Sn$_{0.5}$La$_{0.5}$Te (Fm$\bar{3}$m), substitutionally disordered alloy | r2SCAN+rVV10 (remark: The cell didn't keep the structure that is given, since its atoms moved up to 2.1 Å from their sites and it was strained by 4%, so its values are those of a distorted form) | formation energy: -1.0 eV per atom
CoV$_{2}$Se$_{4}$ (C2/m) | DFT (r2SCAN) | formation energy: -0.8 eV per atom
In$_{0.208}$Lu$_{1.792}$O$_{3}$ (Ia$\bar{3}$), substitutionally disordered alloy | DFT (r2SCAN) | formation energy: -3.6 eV per atom
CaCu2S2 (P-3m1) | DFT (r2SCAN) | formation energy: -1.1 eV per atom